DFT results

We ran r2SCAN with HSE06 band edges on Cl_{O} in monoclinic Lu2O2(O2) in No. 12 (site 4i at 0.4 0 0.55) and found that its FWHM at room temperature of the luminescence from electron capture by a centre of charge 0 is 0.71 eV. When Cr_{Mg} in orthorhombic MgZn2O3 in No. 44 (in the growth that favours it most) is calculated with r2SCAN with HSE06 band edges (remark: further charges may be stable), the defect formation energy at mid-gap is 0.12 eV. We ran r2SCAN+rVV10 with HSE06 band edges on Br_{Se} in monoclinic Tl3BSe3 in No. 11 (site 4f at 0.25 0.58 0.17, in the growth that favours it most) and found that its defect formation energy at mid-gap is 1.10 eV. When the B_{Si}-V_{O} complex in quartz (silica) in No. 154 is calculated with HSE06 hybrid DFT (remark: shallow levels aren't counted), the q_max (most positive stable charge) is 1 e and the lowest charge at which the defect is stable is -1 e. We ran r2SCAN meta-GGA on a monoclinic SrSnSiO5(130) slab in No. 15 (terminated by 2 O over O) and found that its specific surface energy is 1.39 J/m2. We ran HSE06 hybrid DFT on BiO(IO3) in Pca21 and found that its calculated energy band gap of an isolated layer is 3.68 eV. When a trigonal CaCu2F9(01-11) slab in No. 150 (terminated by half a plane of F over F and F, from the bulk band edges) is calculated with HSE06 hybrid DFT (remark: The work function lies outside the usual range, so it may be wrong; The electron affinity lies outside the usual range, so it may be wrong), the E_vac − E_CBM is 8.89 eV. When VBi in Pmma is calculated with r2SCAN+rVV10, the V–V nearest-neighbor distance is 2.63 Å and the first-neighbor distance r(V–Bi) is 2.71 Å. We ran r2SCAN meta-GGA on the (10-11) surface of CuGeAsSe in R3m (ending in half a plane of Cu over As) and found that its work function φ is 5.43 eV. When the P_{Te}-P_{Te} complex in zinc telluride is calculated with HSE06 hybrid DFT (remark: a level of P_Te–P_Te(-1) may be missing; a lower state of P_Te–P_Te(-1) may be missing), the metastable (0/−) charge transition level above the VBM is 0.32 eV, the metastable (0/−) charge transition level below the CBM is 1.92 eV, the metastable (−/2−) charge transition level above the VBM is 0.15 eV and the metastable (−/2−) charge transition level below the CBM is 2.09 eV. When the S_Zr + Zr_S antisite pair in orthorhombic zirconium trisulfide in No. 63 (charge: 0) is calculated with r2SCAN+rVV10 (remark: ends as another defect, in which an exchanged atom lies far from the site that it was given), the antisite pair formation energy (nearby sites) is 4.07 eV. We ran r2SCAN+rVV10 with HSE06 band edges on S_{P} in fibrous red phosphorus (P) (site 2i at 0.29 0.37 0.33) and found that its FWHM at room temperature of the luminescence from electron capture by a centre of charge +1 is 0.51 eV. We ran r2SCAN meta-GGA on a tetragonal CaCo2Ge2(103) slab in No. 139 (terminated by Co over Ge) and found that its outward relaxation of surface Co atoms relative to the slab center is -0.28 Å. When a tetragonal BeZnSi2P4(001) slab in No. 82 (terminated by half a plane of P over BeSi, from the bulk band edges) is calculated with HSE06 hybrid DFT, the E_vac − E_CBM is 4.40 eV. We ran r2SCAN meta-GGA on a substitutionally disordered alloy of Cr2.25Fe0.75C in No. 62 and found that its mixing energy per atom (ΔE_mix) is 25.1 meV per atom, its enthalpic interaction parameter is 0.179 eV per shared site, its total spin moment per atom is 0.33 Bohr magnetons per atom, its ρ is 7.29 g cm⁻³ and its excess volume relative to Vegard's law is 0.2 %. When an orthorhombic CZTS(110) slab in No. 31 (terminated by S over Zn, from the bulk band edges) is calculated with r2SCAN meta-GGA, the E_vac − E_CBM is 4.51 eV.